Computed values

Crystal	Case	Theory	Remark	Segregation energy from an interstitial site in bulk Ta (negative if bound) [eV]
F impurity at the Sigma 3 (112) symmetric tilt boundary about [1-10] in bcc Ta	minimum-energy interstitial configuration, one solute per 0.80 nm²	r²SCAN	this method missed its lab check	-0.27